Computed values

h-BN in No. 194, Si-for-N substitution (Si_N), in the growth that favours it most, with chemical potentials relative to the elements of 0 eV for Si and -2.75 eV for N by r²SCAN+rVV10 with HSE06 band edges (remark: not converged with the cell's size; the defect may not keep this charge in a larger cell; an unsure finite-size correction; not checked against measurements) -> formation energy with Fermi level at valence band top (charge +4) 4.58 eV
wurtzite ZnO, Ag-for-Zn substitution (Ag_Zn), in the growth that favours it most, with chemical potentials relative to the elements of 0 eV for Ag and -2.18 eV for Zn by r²SCAN with HSE06 band edges (remark: not checked against measurements) -> formation energy with Fermi level at valence band top (charge -1) 3.52 eV
α-Ga2O3 in R-3c, Gd on Ga's site, in the growth that favours it most, with chemical potentials relative to the elements of -4.96 eV for Gd and -0.17 eV for Ga by r²SCAN with HSE06 band edges + a polaron self-interaction correction (remark: the guest's 4f shell is frozen; not checked against measurements) -> formation energy with Fermi level at valence band top (charge +1) 1.33 eV
FeSi-type RuSi in No. 198, Ge-for-Si substitution (Ge_Si), in the growth that favours it most, with chemical potentials relative to the elements of -0.55 eV for Ge and -1.32 eV for Si by r²SCAN with HSE06 band edges (remark: an unsure finite-size correction; not checked against measurements) -> formation energy with Fermi level at valence band top (charge 0) 0.12 eV, formation energy with Fermi level in mid gap 0.12 eV
zinc-blende InSb in No. 216, Cr-for-In substitution (Cr_In), in the growth that favours it most, with chemical potentials relative to the elements of -0.3 eV for Cr and -0.41 eV for In by r²SCAN+rVV10 with HSE06 band edges (remark: an unsure finite-size correction; a lower state may be missing; the defect may not keep this charge in a larger cell; not checked against measurements) -> formation energy with Fermi level at valence band top (charge +1) 1.75 eV
Si2ON2 in Cmc21, S on N's site, in the growth that favours it most, with chemical potentials relative to the elements of -1.14 eV for S and -2.3 eV for N by r²SCAN with HSE06 band edges (remark: not converged with the cell's size; an unsure finite-size correction; not checked against measurements) -> formation energy with Fermi level at valence band top (charge -3) 19.93 eV, formation energy with Fermi level at valence band top (charge -4) 27.46 eV
YAG (Y3Al5O12) in Ia-3d, Na on Al's site, on the 16a site with 6 O neighbours at a mean 1.92 Å, in the growth that favours it most, with chemical potentials relative to the elements of -2.21 eV for Na and -6.85 eV for Al by r²SCAN with HSE06 band edges (remark: not checked against measurements) -> formation energy with Fermi level at valence band top (charge 0) 5.21 eV
alpha-quartz SiO₂ in No. 154, P interstitial (Pᵢ), in the growth that favours it most, with chemical potentials relative to the elements of 0 eV for P by r²SCAN with HSE06 band edges (remark: a lower state may be missing; an unsure finite-size correction; not checked against measurements) -> formation energy with Fermi level at valence band top (charge +3) -3.28 eV, formation energy with Fermi level at valence band top (charge +2) -1.47 eV
GeSi₃ in No. 115, Fe-for-Si substitution (Fe_Si), an ordered alloy, on the 2g site with 2 Si + 2 Ge neighbours at a mean 2.38 Å, in the growth that favours it most, with chemical potentials relative to the elements of -0.84 eV for Fe and 0 eV for Si by r²SCAN with HSE06 band edges (remark: not checked against measurements) -> formation energy with Fermi level at valence band top (charge 0) 3.26 eV, formation energy with Fermi level at valence band top (charge -1) 3.78 eV, formation energy with Fermi level in mid gap 3.26 eV
zinc-blende ZnTe, W interstitial (Wᵢ), in the growth that favours it most, with chemical potentials relative to the elements of 0 eV for W by r²SCAN+rVV10 with HSE06 band edges (remark: a lower state may be missing; an unsure finite-size correction; not checked against measurements) -> formation energy with Fermi level at valence band top (charge +3) 3.26 eV
rutile (TiO₂), Sn-for-Ti substitution (Sn_Ti), with the pure elements as reservoirs by DFT-HSE06 (remark: not converged with the cell's size; a hybrid suits this metal reservoir poorly; not checked against measurements) -> formation energy with Fermi level at valence band top (charge +1) 4.58 eV
wurtzite CdSe in P63mc, interstitial Cu, in the growth that favours it most, with chemical potentials relative to the elements of 0 eV for Cu by r²SCAN+rVV10 with HSE06 band edges (remark: a lower state may be missing; not checked against measurements) -> formation energy with Fermi level at valence band top (charge +1) -0.12 eV, formation energy with Fermi level in mid gap 0.67 eV